Simulation summary

Crystal & System & Functional & Remark & Result \\
\hline
bare Ru(0001) & reaction WF4* → WF3* + F* (further dissociation; following WF6 → WF5* + F* and then WF5* → WF4* + F*; the grafted W is bonded to three Ru of the surface), 1.01 nm² cell & r2SCAN+rVV10 & - & zero-point correction to the activation barrier -0.04 eV; ΔZPE of reaction -0.03 eV \\
H-covered Si(110) & reaction SiHCl(g) + H* → SiH2Cl* (insertion in a surface bond) at a surface Si atom, 1.25 nm² cell & r2SCAN+rVV10 & - & difference in zero-point energy between the transition state and the adsorbed state -0.02 eV; zero-point vibrational contribution to the energy of the activated complex, relative to the separated reactants 0.03 eV; ZPE(adsorbed state before reaction) − ZPE(separated reactants) 0.06 eV; zero-point vibrational energy (ZPVE) correction to the reaction energy of the product relative to the separated reactants 0.12 eV \\
AlOF in the amorphous phase & ligand transfer F* + Si(CH3)4 → CH3* + SiF(CH3)3, which hands CH3 to a top Al atom (originally bonded to 4 F and 2 O), 1.39 nm² supercell & r2SCAN+rVV10 & one site of one small amorphous model; the starting site has a lower form & ZPVE correction to the activation barrier from the adsorbed state -0.02 eV; zero-point contribution to the energy of the transition state above the separated reactants -0.02 eV; ZPE correction to E$_{ads}$ before reaction 0 eV \\
amorphous SiO2 with 4.1 OH per nm² & reaction O-H* + (O)2GaMe* → (O)3Ga* + CH4 (later ligand exchange; following O-H* + GaMe3 → O-GaMe2* + CH4 and then O-H* + O-GaMe2* → (O)2GaMe* + CH4; the grafted Ga is bonded to two O of the surface), 1.45 nm² cell & r2SCAN+rVV10 & one patch of a glass that a learned potential made & zero-point correction to the activation barrier -0.12 eV \\
In$_{0.25}$Ga$_{0.75}$N(000$\bar{1}$):H & reaction Mg(C5H5)2(g) + H* → MgC5H5* + C5H6(g) (exchange with a surface group; the molecule's C atom bonds to the surface group's H atom, and the rest of the molecule stays on the surface) at a surface N atom, θ_H = 0.75 ML, cell area 1.11 nm² & r2SCAN+rVV10 & one random arrangement of the alloy & difference in zero-point energy between the transition state and the adsorbed state -0.16 eV; zero-point vibrational contribution to the energy of the activated complex, relative to the separated reactants -0.16 eV; ZPE(adsorbed state before reaction) − ZPE(separated reactants) 0.00 eV; ZPE contribution to the overall reaction energy, with reactants and products both at infinite separation -0.06 eV \\
H/Ge(110) surface, H-covered everywhere but the reaction site & reaction H2O(g) → OH* + H* (dissociative adsorption) at two bonded surface atoms (bare Ge and bare Ge), 1.36 nm² supercell & r2SCAN+rVV10 & - & difference in zero-point energy between the transition state and the adsorbed state -0.16 eV; zero-point vibrational contribution to the energy of the activated complex, relative to the separated reactants -0.06 eV; ZPE(adsorbed state before reaction) − ZPE(separated reactants) 0.10 eV; zero-point vibrational energy (ZPVE) correction to the reaction energy of the product relative to the separated reactants -0.01 eV \\
ZnO(10$\bar{1}$0) (wurtzite, P6_3mc, clean surface) & etch step CH3Cl(g) → CH3 (on 1 O) + Cl (on 2 Zn) (CH3Cl breaking its C-Cl bond), cell area 1.34 nm² & r2SCAN+rVV10 & - & change in zero-point energy from the adsorbed reactant to the transition state -0.03 eV; zero-point energy difference, transition state minus isolated reactants 0.00 eV; ΔE$_{ZPE}$ of adsorption into the pre-reaction state 0.03 eV; change in zero-point energy from the separated reactants to the product 0.06 eV \\
hydroxylated α-Al2O3(0001), with 15.3 bridging OH per nm² & reaction O-H* + Si(OEt)4 → O-Si(OEt)3* + EtOH (first ligand exchange), 1.37 nm² cell & r2SCAN+rVV10 & the saddle covers only part of the step & difference in zero-point energy between the transition state and the adsorbed state -0.03 eV; zero-point vibrational contribution to the energy of the activated complex, relative to the separated reactants -0.04 eV \\
otherwise bare Si(001)-2×1 with a single-atomic-layer Ge termination & reaction GeH3* → GeH2* + H* (decomposition of an adsorbed fragment; the group's H moves to a surface Ge atom that is three or more bonds from its site, and its Ge atom bonds to a surface Ge atom that is two bonds from its site) at the two atoms of one dimer (Ge-GeH3 and Ge-H), 2.36 nm² supercell & r2SCAN+rVV10 & - & zero-point correction to the activation barrier -0.07 eV \\
otherwise clean Si(001)-2×1 with one P atom substituted at the nearest equivalent top-layer site that is not bonded to the site & reaction SiH2Cl* → SiH2* + Cl* (decomposition of an adsorbed fragment; the group's Cl moves to a surface Si atom that is three or more bonds from its site, and its Si atom bonds to a surface Si atom that is two bonds from its site) at the two atoms of one dimer (Si-SiH2Cl and Si-Cl), 2.36 nm² supercell & r2SCAN+rVV10 & - & zero-point vibrational correction to E$_a$, from the start of the path -0.02 eV \\
otherwise H-capped (2×2) GaN(0001) bearing adatoms of nitrogen & reaction NH2* + H* → NH3(g) (recombinative desorption) at an adatom and the nearest rest atom (N-H and Ga-NH2), 1.05 nm² supercell & r2SCAN+rVV10 & - & zero-point correction to the activation barrier -0.10 eV; ΔZPE of reaction (to separated products) -0.06 eV \\
clean tungsten (110) surface & reaction Ru(dmbd)(CO)3 → Ru(dmbd)(CO)2* + CO* (dissociative adsorption; dmbd = 2,3-dimethylbutadiene), 1.13 nm² supercell & r2SCAN+rVV10 & - & difference in zero-point energy between the transition state and the adsorbed state 0.00 eV; zero-point vibrational contribution to the energy of the activated complex, relative to the separated reactants -0.04 eV; ZPE(adsorbed state before reaction) − ZPE(separated reactants) -0.04 eV; zero-point vibrational energy (ZPVE) correction to the reaction energy of the product relative to the separated reactants -0.04 eV \\